Computed values

compound; space group; system; functional; density of states within about 0.2 eV of the Fermi level [states/eV per atom]; mean Fermi velocity [10⁵ m/s]
zirconium monoxide; Fm3̄m, no. 225; with the lattice vectors of ZrC; MS0; 0.528; 7.026